DFT results

1. ScBi2AlO6 in R3, +2% biaxial strain in the (0001) plane: AM05 electron band mass 0.54 m₀
2. SnPbHf2O6 in Amm2, +2% biaxial strain in the (010) plane: LDA electron band mass 0.35 m₀
3. Al2YBN4 in #156: LDA (remark: doubtful) electron band mass 0.41 m₀
4. Hf2PbCaO6 in #123: PBE (remark: doubtful) electron band mass 0.48 m₀
5. GeHfO4 in #113: r²SCAN electron band mass 0.48 m₀
6. YLuO3 in R3c: PBEsol electron band mass 0.44 m₀
7. chalcopyrite NaPN2 in I-42d, -1.6% biaxial strain in the (001) plane: GLLB-SC electron band mass 0.82 m₀
8. rock-salt calcium sulphide in #225: GLLB-SC electron band mass 0.45 m₀
9. SnHfO4 in #65: LDA electron band mass 0.33 m₀
10. Cd2Zn2S3Se in P3m1: PBE electron band mass 0.12 m₀
11. Al2In2S5O in #5: PBE electron band mass 0.15 m₀
12. GaAl6As6Sb in R3m, -1.5% biaxial strain in the (0001) plane, other dimensions held: PBE (remark: doubtful: the gap is so narrow that the bands may be inverted) electron band mass 0.09 m₀
13. Ga3SeS2 in #12, +1.6% biaxial (010) strain at constant perpendicular cell length: r2SCAN+rVV10 electron band mass 0.19 m₀
14. 2H-silicon carbide: PBE electron band mass 0.36 m₀ [observed: SiC (α, wurtzite, P63mc): electron mass 0.6 m_e]
15. ordered Rb0.5K0.5H in #123: r²SCAN electron band mass 0.52 m₀
16. GaSc4N5 in R-3m: PBE electron band mass 0.32 m₀
17. rubidium aluminate (RbAlO2) in #227, under biaxial strain of +3% in the (110) plane: r²SCAN electron band mass 0.40 m₀
18. Mg3GeO4 in Cm: vdW-DF-cx electron band mass 0.46 m₀
19. ordered Cd0.5Zn0.5S in #187: rVV10 (remark: doubtful: the gap is so narrow that the bands may be inverted) electron band mass 0.14 m₀
20. HfSnTi2O8 in P2: WC electron band mass 1.27 m₀
21. GaAlP2 in P3m1, at 0.5 GPa: PBE electron band mass 0.30 m₀
22. Ga2AlYN4 in #82, +1.6% strain applied along the [001] axis: optB88-vdW electron band mass 0.26 m₀
23. scandium tantalate (ScTaO4) in #65: PBEsol (remark: doubtful) electron band mass 0.82 m₀
24. ordered In0.5Ga0.5S in #187: rSCAN electron band mass 0.18 m₀
25. HgAgPS3 in #9: mBJ electron band mass 0.56 m₀
26. rock-salt lithium fluoride, at 10 GPa: PBEsol electron band mass 0.98 m₀
27. LiCuGa2Se4 in I-4: PBEsol electron band mass 0.12 m₀
28. Mg4Cd3O7 in #44, -0.5% strain applied along the [010] axis: r²SCAN electron band mass 0.28 m₀
29. CLYC (cesium lithium yttrium chloride), -1% strain applied along the [110] axis: PBEsol electron band mass 1.21 m₀
30. alpha-germanium monoselenide, -1.5% strain applied along the [001] axis: LDA electron band mass 0.24 m₀
31. boron nitride (BN) in #194, under biaxial strain of +0.5% in the (0001) plane: non-SCC DFTB+LJ (tight binding) electron band mass 0.62 m₀
32. Zn2SnGeN4 in Pc, -0.75% uniaxial strain along [001]: LDA (remark: doubtful: the differences between the cells may be largely numerical noise or rounding) electron band mass 0.10 m₀